compound	symmetry	system	functional	remark	result
surface reaction BHBr2_ads → BBr2_ads + H_ads on single-crystal W(110)	-	-	harmonic transition-state theory on r2SCAN+rVV10//rev-vdW-DF2	the same calculation in rev-vdW-DF2 missed its lab check on barriers	log₁₀ of the forward rate constant kf (s⁻¹) at 200 °C 9.2; log₁₀ of the forward rate constant kf (s⁻¹) at 300 °C 10.0; log₁₀ of the forward rate constant kf (s⁻¹) at 400 °C 10.6; common logarithm of the rate constant of the back reaction in s⁻¹ per site, at 300 °C and unit coverages 9.0; log10 of the reactive sticking coefficient at 300 °C 0.0
tungsten silicide	I4/mmm, No. 139	freestanding 0.78 nm thick membrane with (001) surface orientation, made, atomic layers: 6, termination: Si on W (both surfaces), as-cut outer layer spacing: 1.29 Å	DFT-r2SCAN	-	relaxed d_1,2 (top layer = 1) 1.240 Å; relaxed d_2,3 (top layer = 1) 1.284 Å; relaxed d_3,4 (top layer = 1) 1.259 Å
gas-phase dissociation Si(nPr)Cl⁺ → Si(nPr) + Cl⁺	-	-	ωB97M-V//ωB97X-D3(BJ)	not checked against measurements	dissociation energy (T = 0 K) 9.43 eV
the reaction Mo(CH2CHCH2)* + O* → Mo(CH2CHCH)* + OH* on Mo(110)	-	-	optB88-vdW//rev-vdW-DF2	this method puts whole depositions too far uphill	surface reaction energy ΔE, each adsorbate in its own cell 0.88 eV
surface reaction CH3O_ads → CH3_ads + O_ads on single-crystal Ir(211)	-	-	optB88-vdW//rev-vdW-DF2	not checked against measurements	surface reaction energy ΔE, each adsorbate in its own cell -0.63 eV
a-InGaZnO4 slab with 6.9 surface OH per nm²	-	reaction O-[C3H9Si]* + HfCl4 → O-HfCl3* + [C3H9Si]Cl at a full inhibitor layer of (dimethylamino)trimethylsilane (bound by SiMe3(NMe2) + H* → SiC3H9* + C2H7N; 3.4 per nm²), less one molecule per cell,, slab cell with a surface area of 1.16 nm²	optB88-vdW//r2SCAN+rVV10	not checked against measurements; one patch of a glass that a learned potential made; the slab has a lower form	TS energy relative to separated reactants 0.47 eV; transition-state energy relative to the adsorbed state 1.13 eV; final-state energy with products adsorbed, relative to reactants at infinite separation -1.04 eV
fcc scandium(II) hydride	-	relaxed using the r2SCAN functional	HSE06 + Boltzmann transport with a constant mean free path	the same calculation in r2SCAN missed its lab check	ordinary Hall coefficient for ωcτ ≪ 1 at 295 K (RH < 0 for electrons) 0.135 ×10⁻¹⁰ m³/C
SiH3Cl on Co/Si-terminated CoSi2(110)	-	-	r2SCAN+rVV10//rev-vdW-DF2	the same calculation in rev-vdW-DF2 missed its lab check; some starts fell apart, so it may be short-lived	adsorption energy, with more negative values meaning stronger binding -0.51 eV; formation energy relative to SiH4(g), HCl(g) and H2(g) -1.30 eV
non-crystalline In–Ga–Zn oxide with [In]:[Ga]:[Zn] = 2:1:3	-	O atom (neighbours Zn at 2.10 Å (which has 5 O), In at 2.20 Å (5 O), In at 2.27 Å (5 O), In at 2.33 Å (6 O); 2.66 Å from the defect) at an O vacancy (charge +2; the missing O was bonded to 2 In and 2 Zn; nearest metals Zn at 2.5 Å, Zn at 2.5 Å, In at 2.5 Å, In at 3.0 Å and Zn at 3.1 Å)	DFT-r2SCAN	such values missed their lab check; a learned potential made the glass; the sign means little, as η is near 1	¹⁷O C_Q 1.85 MHz; asymmetry ηQ of the quadrupole coupling tensor 0.87
a-In-Zn-O (In:Zn = 1:3) containing an H_i defect	-	153-atom model no. 3	HISS	a learned potential made the glass; the activation energy is too high, to judge by measurements	Em (long-range, from the deepest site), q = +1 1.54 eV
180° domain wall on the (21-30) plane in wurtzite ZnS	-	IDB*-type boundary kinked every 2½ cells, advancing by displacement of its kinks, biaxially strained by -4% in the plane normal to the polar axis	DFT-r2SCAN	not checked against measurements	domain wall energy 239.4 mJ/m²; domain-wall motion barrier per unit wall area 118.1 mJ/m²; change in polarization across the domain wall 142.8 μC/cm2
monoclinic HfO2	P21/c	Br on O's site, on the O site with 3 Hf neighbours at a mean 2.08 Å, net spin 0 μB at charge +1 and 1 μB at charge 0	DFT-r2SCAN	from an extrapolated curve; such values missed their lab check	E_rel (q = 0, from the q = +1 geometry) 0.57 eV; Huang–Rhys factor on the q = 0 potential energy surface, starting from the q = +1 structure 15
reaction Cu(CH3C(O)CHC(CH2)O)(acac)* → Cu(acac)* + CH3C(O)CHC(CH2)O* on Al-terminated θ-CuAl2(001)	-	acac: acetylacetonate	rev-vdW-DF2	this method puts whole depositions too far uphill; the surface itself rearranges; a bond is so stretched that an adsorbate may be little more than its pieces	surface reaction energy ΔE, each adsorbate in its own cell -1.01 eV
monoclinic (P21/c) HfO2 with B on 12.5% of the cation sites and compensating vacancies on 3.12% of the O sites	-	stress-free, one quasi-random Hf28B4O62 cell	r2SCAN+rVV10	-	effective coordination number of boron 3.0; d_mean(B), bond length 1.383 Å; effective coordination number of hafnium 6.5; d_mean(Hf), bond length 2.116 Å; effective coordination number of oxygen 2.9; d_mean(O), bond length 1.971 Å
appearance of H⁺ from gaseous PbH3 under electron impact (co-products: PbH2 + 2 e⁻)	-	-	PBE0-D3(BJ)//ωB97X-D3(BJ)	not checked against measurements	0 K thermochemical threshold energy 14.97 eV
gas-phase ion-pair formation e⁻ + TiCl3(NMe2) → TiCl2(NMe2)⁺ + Cl⁻ + e⁻	-	-	B2GP-PLYP-D3(BJ)//ωB97X-D3(BJ)	not checked against measurements	0 K thermochemical threshold energy 8.15 eV
F⁻ formation from gaseous CoF4 by electron-induced ion-pair dissociation, leaving CoF3⁺	-	-	r2SCAN-D4//ωB97X-D3(BJ)	not checked against measurements; a ground state's spin is unsure	0 K thermochemical threshold energy 11.66 eV
4H-SiC(0001), with one H on each top Si atom	-	reaction Si-H* + SiMe3(NMe2) → Si-SiMe3* + HNMe2 (ligand exchange on a hydrogen-ended surface), 0.98 nm² cell	HSE06-D3(BJ)//r2SCAN+rVV10	not checked against measurements; on the hexagonally stacked one of this polytype's two terraces	E_ads of the unreacted molecule (negative = bound) -0.56 eV; E(separated products) − E(separated reactants) 0.52 eV; reaction energy from separated reactants to adsorbed products, before desorption 0.17 eV; E_des (product) 0.35 eV
near-interface oxygen vacancy in a-SiO2/a-InGaZnO4	-	1.2 Å into the amorphous InGaZnO4 from interface 2, total charge +1, reaction: H in the O vacancy → the vacancy + H on a nearby anion	DFT-r2SCAN	one path at one site in one model; the products have a lower arrangement; only H's modes are counted; not checked against measurements	zero-point vibrational energy (ZPVE) correction to the forward barrier height, with H -0.054 eV; change in forward barrier height due to zero-point energy, deuterated -0.038 eV; ΔZPE‡_rev (H) -0.179 eV; zero-point vibrational energy correction to the reverse activation barrier, deuterium isotope -0.127 eV; ZPE correction to the reaction energy (H) 0.125 eV; ΔE_ZPE (reaction, D) 0.088 eV
the aqueous oxidation of the Ge-Ge bond of GeH2(GeH3)-GeH3 (a cluster model of germanium) by H2O2 with NH3	-	3 further explicit waters, etchant at 1 mol/L, its parts already together, one-step oxidation	ωB97M-V/SMD//B3LYP-D4	this method missed its lab check	ΔG of the reactant complex vs. separated reactants (25 °C) 24.0 kJ/mol; G(product complex) − G(separated reactants) at 25 °C -319.7 kJ/mol
wurtzite Al0.75Sc0.25N doped with Si (12.5% of cation sites), charge-compensated by cation vacancies (4.17% of cation sites)	-	stress-free, Al28Sc12Si6N48 SQS supercell, one configuration	DFT-HSE06	this method missed its lab check	calculated energy gap (counting any defect levels) 3.8 eV
gas-phase protolysis CoCp2 + HCl → CoCpCl + CpH	-	-	ωB97X-D3(BJ)	-	298 K reaction entropy at 1 bar 53.0 J/(mol K); zero-point energy correction to the reaction enthalpy 8.9 kJ/mol
Si(100)-(2×1) with the dangling bond of every dimer atom saturated by one H	-	C atom (in CO; bonded to O, and to 2 Si of the surface) of reacted CO (inserted into a surface Si-Si bond), adsorbed at an areal density of 0.85/nm²	r2SCAN ΔSCF on r2SCAN+rVV10 geometries	not checked against measurements; other products may be lower	initial-state contribution to the C 1s core-level shift relative to C bonded to O in gas-phase CO -0.55 eV
gas-phase dissociative ionization e⁻ + Te(SiMe3)2 → Te(SiMe3)⁺ + SiMe3 + 2 e⁻	-	-	B2GP-PLYP-D3(BJ)//ωB97X-D3(BJ)	not checked against measurements	0 K thermochemical threshold energy 10.87 eV
polar orthorhombic (Pca21) HfO2 with Sn on 6.25% of the cation sites	-	fully relaxed, one Hf30Sn2O64 SQS, uniform switching through the tetragonal P4_2/nmc structure	DFT-r2SCAN	the same calculation in r2SCAN+rVV10 missed its lab check; real films switch at far lower fields	ideal coercive field from the steepest point of the switching energy profile, forward 15.1 MV/cm; intrinsic coercive field from the maximum slope of the switching path, backward 20.5 MV/cm
In–W pair (neutral atoms, isolated)	-	lowest-energy electronic solution found, interaction potential in units of the bare nucleus–nucleus Coulomb energy	scalar-relativistic r2SCAN	not checked against measurements; lacks spin-orbit coupling, which matters here	screening function Φ(R = 1.1 Å) 0.00371; screening function Φ(R = 1.2 Å) 0.00267; screening function Φ(R = 1.3 Å) 0.00192; screening function Φ(R = 1.4 Å) 0.00137; screening function Φ(R = 1.5 Å) 0.000967; screening function Φ(R = 1.6 Å) 0.000680
gas-phase reaction Ca(dmap)2 + H2O → Ca(OH)(dmap) + Hdmap	-	dmap: 1-dimethylamino-2-propoxo	ωB97M-V//PBE0-D3(BJ)	not checked against measurements; the saddle lies below the separated products; the reactants first form a complex; the barrier from the reactants' complex may be much higher	apparent enthalpy barrier of the single step at 298 K, relative to infinitely separated reactants -95.1 kJ/mol; one-step Gibbs free energy barrier at 298 K and 1 bar relative to the separated reactants -46 kJ/mol; one-step Gibbs free energy barrier at 500 K and 1 bar relative to the separated reactants -12 kJ/mol; one-step Gibbs free energy barrier at 700 K and 1 bar relative to the separated reactants 22 kJ/mol
a-Si3N4 surface bearing 4.3 NH2 groups and 4.3 NH groups per nm²	-	TaCl5 adsorbed, slab cell with a surface area of 1.16 nm²	transition-state theory on optB88-vdW//r2SCAN+rVV10	not checked against measurements; includes a surface proton's move; one patch of a glass that a learned potential made; the slab has a lower form	Arrhenius activation energy of molecular desorption at 250 °C 1.91 eV; decadic logarithm of the molecular desorption rate constant in s⁻¹ at 150 °C -4.3; decadic logarithm of the molecular desorption rate constant in s⁻¹ at 250 °C 0.0; decadic logarithm of the molecular desorption rate constant in s⁻¹ at 350 °C 3.0; decadic logarithm of the molecular desorption rate constant in s⁻¹ at 450 °C 5.1
wurtzite AlN with Be on 25% of the cation sites and Ge on 25% of the cation sites	-	stress-free, one quasi-random Al24Be12Ge12N48 cell	DFT-r2SCAN	not checked against measurements	a 3.048 Å; c-axis lattice parameter 4.924 Å
free-standing (001) slab of antipolar orthorhombic (Pbca) Hf0.5Zr0.5O2 with 8 cation layers	-	clean slab, Hf and Zr on alternating planes, indexed to a 10.0 × 5.2 × 5.1 Å bulk cell	r2SCAN+rVV10	this method missed its lab check	relative change in interlayer spacing from the bulk value for cation layers 1 and 2 (layer 1 at the surface, mean of the two faces) -1.6 %; relative change in interlayer spacing from the bulk value for cation layers 2 and 3 (layer 1 at the surface, mean of the two faces) 0.1 %; relative change in interlayer spacing from the bulk value for cation layers 3 and 4 (layer 1 at the surface, mean of the two faces) 0.0 %; relative change in interlayer spacing from the bulk value for cation layers 4 and 5 (layer 1 at the surface, mean of the two faces) 0.0 %
densified SiO2 glass	-	reaction Si-O + H2O → Si-OH + H-O of one molecule with one Si-O bond, search over bonds of this kind, lowest result	rev-vdW-DF2 on r2SCAN+rVV10 geometries	the same calculation in r2SCAN+rVV10 missed its lab check on reaction energies; the glass is a bond-switching model	net reaction energy E_rxn (reference: molecule in vacuum and empty glass matrix, negative values favorable) -0.58 eV
the gas-phase reaction [Zn(NMe2)2]2 → 2 Zn(NMe2)2	-	-	r2SCAN-D4//PBE0-D3(BJ)	not checked against measurements	dissociation enthalpy at 298 K 152.1 kJ/mol